Calculated properties

Calculations on the etch step (*O)SiF3 + ClF3(g) → *OClF2 + SiF4(g) (ClF3 breaking the last Si-O back bond; once the site has reacted with 1 HF) on amorphous SiO$_{2}$ with a surface F coverage of 4.1 nm⁻² (initial coordination shell of the reacting Si: 3 F at 1.56, 1.57 and 1.57 Å plus 1 O at 1.61 Å, scissile bond 1.61 Å, supercell area 1.45 nm²) with HSE06-D3(BJ)//r2SCAN+rVV10 (remark: not checked against measurements; a better way to the gas may need less; one patch of a glass that a learned potential made; one site of one small amorphous model; other bonds change too; the surface is metastable, as it has a lower form) yield a desorption energy of the gaseous product of 0.35 eV.